[PET-OMat-S (machine-learned potential)] AsAuPt₆ (No. 225): polycrystalline P-wave velocity = 3.499 km s⁻¹, polycrystalline transverse sound velocity = 0.980 km s⁻¹, Debye temperature from elastic constants = 132.1 K
[MACE-MPA-0 (machine-learned potential)] CaCoH₆Li (No. 216): polycrystalline P-wave velocity = 6.149 km s⁻¹, polycrystalline transverse sound velocity = 3.477 km s⁻¹, Debye temperature from elastic constants = 559.5 K